With r²SCAN, we obtain for a (011) slab of Ir1 Nd3 (Pnma, No. 62) a work function of 2.72 eV. Calculations on a (001) slab of Cu1 O8 P2 Sr2 (C2/m, No. 12) with r²SCAN yield an adsorption energy of H by r2SCAN of 0.24 eV, an adsorption energy of S by r2SCAN of 1.73 eV and an adsorption energy of H less that of S by r2SCAN of -1.49 eV.